Computed values

formula  symmetry  case  functional  remark  result
ordered Sn0.125Ge0.625Si0.25  Pm, no. 6  neutral Ge-on-Sn antisite, 32 atoms per supercell  B1WC  -  calculated energy separation between the highest filled and lowest empty states 0.171 eV
Mg2CuGaSe4  I-42m, no. 121  As at the Se position, 1 out of 20  HSE06  -  calculated widest DOS gap near the Fermi level EF 1.109 eV; calculated energy separation between the highest filled and lowest empty states 0.868 eV; total magnetization of the cell 1 Bohr magnetons; largest single-site spin moment (m_max) 0.253 Bohr magnetons
Ir5Rh3  P4/mmm, no. 123  -  PET-MAD-S 1.6 (machine-learned potential)  -  Hill shear modulus 181.2 GPa; Young's modulus (Voigt–Reuss–Hill average) 446.0 GPa; single-crystal elastic constant C11 538.0 GPa; single-crystal elastic constant C12 117.6 GPa; single-crystal elastic constant C13 178.4 GPa; single-crystal elastic constant C33 461.4 GPa
Y2PdAuAl4  Amm2, no. 38  -  PBEsol  without LO-TO splitting  top zone-centre optical mode 363 cm⁻¹
BaCrO4  I4_1/amd, no. 141  (110) surface plane, d_slab = 11.1 Å  SCAN+rVV10  -  IP 7.09 eV
NiAl4  I4/mmm  neutral Ni-on-Al antisite (13-fold site), 45-atom cell, Al-rich  LDA  doubtful: it includes the strain energy of another functional's geometry  E_f 1.02 eV
IrCuAl2  Fm-3m, no. 225  Pb at the Al position, 1 out of 16  optB88-vdW  -  near-Fermi-level density of states (DOS, window half-width ≈ 0.4 eV) 0.377 states/eV per atom
Hf2ZrIn3  Cmmm, no. 65  (010) surface plane, d_slab = 6.6 Å  HSE06  doubtful: it includes the strain energy of another functional's geometry  specific surface energy 1.48 J/m2
YZnPS  -  neutral vacancy on the Zn sublattice in a sheet, 32 atoms per supercell  HSE06  -  calculated widest DOS gap near the Fermi level EF 1.690 eV; calculated energy separation between the highest filled and lowest empty states 0.000 eV
Ta2VMoC2  P3m1, no. 156  -  N12  -  near-Fermi-level density of states (DOS, window half-width ≈ 0.4 eV) 0.436 states/eV per atom
HfNb2VN4  P3m1, no. 156  neutral Hf-on-Nb antisite (site 1 of 2), 32 atoms per supercell  LDA  -  near-Fermi-level density of states (DOS, window half-width ≈ 0.4 eV) 0.349 states/eV per atom
ordered Rb0.5K1.5CuAs  Pm, no. 6  Zn at the Cu position, 1 out of 8  optB86b-vdW  doubtful  total magnetization of the cell 0.087 Bohr magnetons; largest single-site spin moment (m_max) 0.006 Bohr magnetons
NbRuCu  I4mm, no. 107  -  SevenNet-l3i5 (machine-learned potential)  -  single-crystal elastic constant C44 87.18 GPa; polycrystalline Poisson's ratio ν (Hill average) 0.365
pyrite-type SnO2  Pa-3, no. 205  P at the O position, 1 out of 16  MACE-MPA-0 (machine-learned potential)  -  ΔE_sub 5.62 eV
MnAl  -  (100) film, about 8 Å thick (on the ordered crystal's own axes), with Sn for the outermost Al  optB86b-vdW+SOC  -  net magnetization 1.20 μB/atom
SrAl12  I4/mmm, no. 139  -  r2SCAN  -  near-Fermi-level density of states (DOS, window half-width ≈ 0.4 eV) 0.395 states/eV per atom
Cs2CoSiO4  Cmc2_1, no. 36  Al at the Si position, 1 out of 4  PBEsol  -  total magnetization of the cell 13 Bohr magnetons; largest single-site spin moment (m_max) 2.479 Bohr magnetons
In3Ga2As4Sb  Cm  -  HSE06  -  formation energy per atom -0.35 eV per atom
Sr2TcO4  I4/mmm, no. 139  (001) surface plane, d_slab = 12.8 Å  LDA  -  near-Fermi-level density of states (DOS, window half-width ≈ 0.2 eV) 0.339 states/eV per atom
ordered In0.5Ga0.5Se0.75Te0.25  Pm, no. 6  2D slab, thickness 1 layer  HSE06+D3  doubtful  electron affinity (EA) 4.14 eV
Sb4Te3  C2/m, no. 12  Sn at the Sb position (site 4 of 4), 1 out of 24  r²SCAN+D3(BJ)  -  lattice parameter a 7.454 Å; cell length b 4.280 Å; unit cell dimension c 28.12 Å; mean dopant-site bond length (CN = 6) 3.115 Å; change in average atomic volume -0.519 %
LaYGa2  P4/mmm, no. 123  Sn at the Ga position, 1 out of 16  r2SCAN  -  lattice parameter a 3.683 Å; unit cell dimension c 7.349 Å; mean dopant-site bond length (CN = 13) 3.394 Å; change in average atomic volume 1.109 %
wurtzite InAs  P6_3mc, no. 186  Si at the In position, 1 out of 18  r2SCAN  doubtful  ΔE_sub 1.34 eV
Ti3Pd2PtIn3  P-62m, no. 189  -  MACE-MPA-0 (machine-learned potential)  -  Hill shear modulus 35.42 GPa; Young's modulus (Voigt–Reuss–Hill average) 96.48 GPa; single-crystal elastic constant C11 200.1 GPa; single-crystal elastic constant C12 116.5 GPa; single-crystal elastic constant C13 97.12 GPa; single-crystal elastic constant C33 109.3 GPa